Q: What does rev-vdW-DF2 give for an ordered monolayer of the carboxylic acid C12H25NO2 (R-COOH → RCOO* + H*, R = 11-aminoundecyl, H* on a surface anion) on clean rutile TiO2(110) (5.23 molecules per nm², 2 per cell) (remark: this kind of calculation missed its lab check; sensitive to the slab's thickness; such tilts were far too large; not every molecule is bonded to the surface; protons moved, so the layer isn't quite the equation's product)?
A: The average tail tilt angle from the surface normal is 28 deg.

Q: What does rev-vdW-DF2 give for an ordered monolayer of the amine C12H27N (R-NH2 → RNH2*, R = dodecyl) on bare Ag(111) substrate (3.97 molecules per nm², 2 per cell) (remark: this kind of calculation missed its lab check; such tilts were far too large)?
A: The average tail tilt angle from the surface normal is 48 deg.

Task: estimate the rev-vdW-DF2 result for an ordered monolayer of the amine C4H11N (R-NH2 → RNH2*, R = butyl) on bare hexagonal La2O3(0001) (2.99 molecules per nm², 2 per cell) (remark: this kind of calculation missed its lab check; such tilts were far too large).
Answer: average tail tilt angle from the surface normal 73.5 deg

Q: What does rev-vdW-DF2 give for an ordered monolayer of the thiol C6H6S (R-SH → RS* + H*, R = phenyl, H* on a surface anion) on clean rutile GeO2(110) (3.74 molecules per nm², 2 per cell) (remark: this kind of calculation missed its lab check; sensitive to the slab's thickness; such tilts were far too large)?
A: The average tail tilt angle from the surface normal is 36.5 deg.

Task: estimate the rev-vdW-DF2 result for an ordered monolayer of the thiol C6HF5S (R-SH → RS* + ½ H2, R = pentafluorophenyl) on bare Ta(110) substrate (3.72 molecules per nm², 2 per cell) (remark: this kind of calculation missed its lab check; such tilts were far too large; a packing with broken molecules is lower, so the layer may not last).
Answer: average tail tilt angle from the surface normal 10.5 deg